DFT results

Within r2SCAN, AgCu3S3 (R-3) is found to have a color coordinate L* of 43, a CIELAB red-green coordinate a* of 2, a CIE b* of -6 and a C* value in CIELAB color space of 6.
SnCa2SrO (P4/mmm) was studied in r2SCAN, where its color coordinate L* equals 65, its CIELAB red-green coordinate a* equals 1, its CIE b* equals -2 and its C* value in CIELAB color space equals 2.
Within r2SCAN, Ga6InZn (Pmm2) is found to have a color coordinate L* of 83, a CIELAB red-green coordinate a* of 1, a CIE b* of -9 and a C* value in CIELAB color space of 9.
Mg14ZrCu (P-6m2) was studied in r2SCAN, where its color coordinate L* equals 90, its CIELAB red-green coordinate a* equals 2, its CIE b* equals 1 and its C* value in CIELAB color space equals 2.